First-principles data

Compound  Symmetry  Method  Density of states N(E) averaged over approximately E$_F$ ± 0.2 eV [states/eV per atom]
Ta$_2$Nb$_3$N$_5$  #187  DFT-PBEsol  0.080